HSE03 run on NiPtRu₂ in Cmmm, biaxial ε∥ = +2.4%, (100) plane finished: density of states within about 0.2 eV of the Fermi level = 1.059 states/eV per atom, mean Fermi velocity = 4.652 10⁵ m/s, energy relative to the unstrained cell = 21.26 meV/atom, mean in-plane stress, positive in tension = 9.834 GPa